Calculations on an O atom (bonded to 3 In and 1 Zn; 2.88 Å from the defect) at interstitial H (charge -1; as H on metal; nearest metals Ga at 1.9 Å, In at 1.9 Å, Ga at 3.0 Å, Ga at 3.2 Å and Ga at 3.3 Å) in a-InGaZnO (In:Ga:Zn = 2:3:1) with r²SCAN (remark: such values missed their lab check; a learned potential made the glass; usually not the lowest form at this charge) yield an electric quadrupole coupling constant C_Q of the O-17 nucleus of -3.23 MHz and an EFG asymmetry parameter η of 0.20.
Calculations on Ruddlesden-Popper Sr5Ti4O13:Al (2 Al_Ti, 1 V_O, 2 f.u. cell) (lowest-energy arrangement found, stress-free, in C2, axes from the undistorted RP structure with a ≤ b) with LDA (remark: the same calculation in PBEsol on the r2SCAN+rVV10 structure missed its lab check) yield an optical relative permittivity parallel to a of 5.23, an electronic dielectric constant ε_∞ along b of 5.23 and a high-frequency relative permittivity parallel to the c axis of 5.13.
Calculations on IrF6* → IrF5* + F* on Si-terminated IrSi(011) (b < a < c) with 7.6 Si nm⁻² preadsorbed (lateral cell area: 1.57 nm²) with rev-vdW-DF2 (remark: this method missed its lab check on clean surfaces' barriers; the surface itself rearranges; the clean surface's value is doubtful; further bonds break past the saddle; it binds differently on the clean surface) yield a difference in gas-referenced transition-state energy between the covered and clean surfaces (covered − clean) of -1.59 eV.
Calculations on the Bi-C pair (Bi_Si–C_Si) in Si (total spin moment of 0 μB in the +1 charge state and 1 μB in the 0 charge state) with HISS + one-dimensional multiphonon theory with HSE06 coupling (remark: from an extrapolated curve; near or past the s-wave limit, so it only shows fast capture; such values missed their lab check badly, and real capture can be far faster) yield an electron capture cross-section σ_n at room temperature via direct multiphonon emission, defect charge q = +1 before capture of 3.5e-13 cm².
With HSE06, we obtain for Gd on Li's site in ferroelectric LiNbO3 (R3c) a ZPL for capture of a valence-band hole (initial charge state +1) of 4.51 eV, a Franck–Condon shift for hole capture at charge +1 of 0.51 eV, an average phonon energy for hole capture in charge state +1 of 55 meV, a Huang–Rhys factor (lower bound) for hole capture in the +1 charge state of 9.3, a classical activation barrier to radiationless hole capture at a centre of charge +1 of 7.76 eV and an emission maximum assuming radiative hole capture by a center of charge +1 of 3.99 eV.
With HSE06 on r2SCAN geometries, we obtain for an O atom (neighbours Ga at 1.84 Å (which has 4 O), Ga at 1.89 Å (4 O), Zn at 2.01 Å (5 O); 2.53 Å from the defect) at an O vacancy with one H 3.9 Å away (charge -1; as H on metal; the missing O was bonded to 2 In and 1 Ga; the metals nearest to the vacant site are In at 1.6 Å, In at 2.0 Å, In at 2.9 Å, In at 3.5 Å and Ga at 3.5 Å) in reduced-density amorphous InGaZnO4 (ρ = 5.24 g cm⁻³) (remark: such values missed their lab check; a learned potential made the glass; metals trap two of the electrons, and in HSE06 such forms are almost never as stable as charge +1) an electric quadrupole coupling constant C_Q of the O-17 nucleus of 4.83 MHz and an EFG asymmetry parameter η of 0.43.
With r²SCAN, we obtain for vanadium incorporated on the Si sublattice paired with the C self-interstitial in 4H-SiC (4H polytype, charge +3, Cs symmetry, local vibrational mode: the highest of 4, an asymmetric C-C-C stretch) a harmonic vibrational frequency shift on substituting ¹³C for the defect's ¹²C of -36.8 cm^-1 and a harmonic isotope shift ν(¹³C) − ν(¹²C) for one C neighbor 1.41 Å from the defect's C of -11.1 cm^-1.
With r2SCAN ΔSCF on r2SCAN+rVV10 geometries, we obtain for a Cl atom (in Cl3Ge; bonded to Ge) of reacted GeCl4 (split into Cl3Ge (on O and Zr) and Cl (on Zr)) on bare monoclinic ZrO2(-111) (coverage 0.75 per nm²) (remark: not checked against measurements; other products may be lower) a Cl 2p3/2 core-electron binding energy shift (ΔCEBE) relative to Cl bound to Ge in an isolated GeCl4 molecule of -1.04 eV, a Cl 2p3/2 binding-energy shift excluding final-state relaxation, relative to Cl bound to Ge in gaseous GeCl4 of 0.06 eV and a final-state term of ΔBE(Cl 2p3/2) vs. gas-phase GeCl4 (reference Cl bonded to Ge) of -1.10 eV.
With TASK on r2SCAN geometries, we obtain for ZnSe (F-43m) with P on 6.25% of the Se sites (1.4×10²¹ cm⁻³) (periodic array of neutral dopants, at the undoped r2SCAN lattice, no spin-orbit coupling) (remark: the same calculation in HSE06 missed its lab check) a computed band-gap change ΔE_g for jellium hole doping of the pure host to the same carrier concentration of 0.046 eV, a blue shift of the absorption edge of the undoped host at the same hole concentration in jellium of 0.470 eV, a hole optical effective mass (undoped host, same hole concentration, jellium background) of 0.723 m_0 and an unscreened ħω_p (undoped host, same hole concentration in jellium) of 1.62 eV.
With rev-vdW-DF2//r2SCAN+rVV10, we obtain for the removal of one surface atom as SiF4(g) on rearranged form of amorphous Si3N4 with F and NH, after replacing 3.4 N per nm² by 3 F each (1.16 nm² cell) (remark: not checked against measurements; a rebuilt layer, which a real surface needn't reach; an upper bound; one patch of a glass that a learned potential made) a removal energy at the easiest site found, with any ligands taken from the surface of 2.57 eV.
With LAK on r2SCAN geometries, we obtain for an O atom (bonded to 1 In and 3 Zn; 3.51 Å from the defect) at an O vacancy (charge +2; the missing O was bonded to 4 Zn; nearest metals Zn at 1.9 Å, Zn at 1.9 Å, Zn at 2.1 Å, Zn at 2.3 Å and Zn at 3.4 Å) in amorphous ternary oxide containing indium and zinc in a mole ratio of 1 to 5 (remark: such values missed their lab check; a learned potential made the glass; includes a lasting rearrangement of the glass) an electric quadrupole coupling constant C_Q of the O-17 nucleus of -3.32 MHz.
With PBEsol on HSE06 geometries, we obtain for the S-Na pair (S_O–Na_i) in α-quartz SiO2 (P3221) (charge 0, spin 1/2, about C1 symmetry, nucleus: O with 2 Si at 1.59 to 1.69 Å, 1.69 Å from the atom with the most spin) a Fermi contact hyperfine coupling a_iso of ¹⁷O of -153 MHz, an anisotropic ¹⁷O hyperfine coupling constant b (A∥ = a + 2b) of -11.2 MHz, a ¹⁷O C_Q of -4.78 MHz and a N↑ − N↓ in the atom's Voronoi cell of 0.091 electrons.
Calculations on the Ga-Si pair (Ga_Al–Si_Al) in alpha-Al2O3 (charge 0, spin 1/2, about C3 symmetry, nucleus: O with 4 Al at 1.82 to 2.02 Å, 4.17 Å from the atom with the most spin, mean of 3 alike) with HSE06 (remark: this charge is never the stable one) yield an oxygen-17 hyperfine interaction tensor eigenvalue closest to zero of -8.25 MHz, a ¹⁷O A-tensor eigenvalue of intermediate magnitude of -8.29 MHz, a largest-magnitude principal value of the ¹⁷O hyperfine tensor of -10.3 MHz and a core contribution to the ¹⁷O Fermi contact term of 0.29 MHz.
Calculations on the reaction Ni(EtCp)2(g) + H2(g) + 2 SiH4(g) → NiSi2(s) + 7 C2H4(g) with r2SCAN+rVV10//rev-vdW-DF2 (remark: this method missed its lab check, putting depositions too far uphill) yield an electronic energy of reaction of 0.26 eV, a free energy change of the reaction at 200 °C, 1 bar of each gas of -1.86 eV, a free energy change of the reaction at 300 °C, 1 bar of each gas of -2.37 eV and a free energy change of the reaction at 400 °C, 1 bar of each gas of -2.88 eV.
With HSE06, we obtain for the C-Sc pair (C_O–Sc_Hf) in ordered Hf0.5Zr0.5O2 (Pc) (polar orthorhombic phase, Hf and Zr in alternate (001) planes, charge 0, spin 1/2, on the O site with 2 Hf and 1 Zr at a mean 2.11 Å, about C1 symmetry, nucleus: Sc with 6 O at 2.03 to 2.28 Å and 1 C at 2.26 Å, part of the defect, 2.26 Å from the atom with the most spin) (remark: transition-metal guests' couplings missed their lab check; this charge is never the stable one) a scandium-45 isotropic hyperfine constant of -8.60 MHz and an anisotropic hyperfine constant b of ⁴⁵Sc (A∥ = a + 2b) of 3.02 MHz.
Calculations on Rh incorporated on the Al sublattice in ordered In0.25Al0.75P (P-43m) (ordered alloy, under the most favorable growth conditions for the defect, Δμ_Rh = -1.3 eV and Δμ_Al = -1.03 eV relative to the elemental phases) with r2SCAN with HSE06 band edges (remark: an unsure finite-size correction; not checked against measurements) yield a formation energy at the VBM for charge state -3 of 9.24 eV.